Simulation summary

BaGa2AlGe in Imm2, No. 44 by r2SCAN meta-GGA => abs. cross section per particle volume (small sphere in water, 400–700 nm) 11 μm²/μm³, abs. cross section per particle volume (small sphere in water, 700–1350 nm) 3.9 μm²/μm³
YSc2Cu4Ge4 in Immm, No. 71 by r2SCAN meta-GGA => abs. cross section per particle volume (small sphere in water, 400–700 nm) 11 μm²/μm³, abs. cross section per particle volume (small sphere in water, 700–1350 nm) 4.9 μm²/μm³
LaIr2Zn4 in P42/mnm by r2SCAN meta-GGA => abs. cross section per particle volume (small sphere in water, 400–700 nm) 14 μm²/μm³, abs. cross section per particle volume (small sphere in water, 700–1350 nm) 4.6 μm²/μm³
LiBeB14 in Imma, No. 74 by r2SCAN meta-GGA => abs. cross section per particle volume (small sphere in water, 400–700 nm) 6.1 μm²/μm³, abs. cross section per particle volume (small sphere in water, 700–1350 nm) 15 μm²/μm³
Y2CuZn in Fm-3m by r2SCAN meta-GGA => abs. cross section per particle volume (small sphere in water, 400–700 nm) 21 μm²/μm³, abs. cross section per particle volume (small sphere in water, 700–1350 nm) 8.8 μm²/μm³
LaPtIn6 in P4/mmm, No. 123 by r2SCAN meta-GGA => abs. cross section per particle volume (small sphere in water, 400–700 nm) 12 μm²/μm³, abs. cross section per particle volume (small sphere in water, 700–1350 nm) 4.6 μm²/μm³
Sc3Zr2Sb3 in P63/mcm by r2SCAN meta-GGA => abs. cross section per particle volume (small sphere in water, 400–700 nm) 16 μm²/μm³, abs. cross section per particle volume (small sphere in water, 700–1350 nm) 7.4 μm²/μm³
Ti2Fe2Rh2InGa in P-4m2, No. 115 by r2SCAN meta-GGA => abs. cross section per particle volume (small sphere in water, 400–700 nm) 11 μm²/μm³, abs. cross section per particle volume (small sphere in water, 700–1350 nm) 4.8 μm²/μm³
Y2ZrAl in Imm2, No. 44 by r2SCAN meta-GGA => abs. cross section per particle volume (small sphere in water, 400–700 nm) 15 μm²/μm³, abs. cross section per particle volume (small sphere in water, 700–1350 nm) 5.5 μm²/μm³
CoNiPt in Imm2 by r2SCAN meta-GGA => abs. cross section per particle volume (small sphere in water, 400–700 nm) 12 μm²/μm³, abs. cross section per particle volume (small sphere in water, 700–1350 nm) 3.3 μm²/μm³
Pd6AgZn in P4/mmm by r2SCAN meta-GGA => abs. cross section per particle volume (small sphere in water, 400–700 nm) 19 μm²/μm³, abs. cross section per particle volume (small sphere in water, 700–1350 nm) 4.3 μm²/μm³
AgCuSe4 in P2/c, No. 13 by r2SCAN meta-GGA => abs. cross section per particle volume (small sphere in water, 400–700 nm) 15 μm²/μm³, abs. cross section per particle volume (small sphere in water, 700–1350 nm) 8.0 μm²/μm³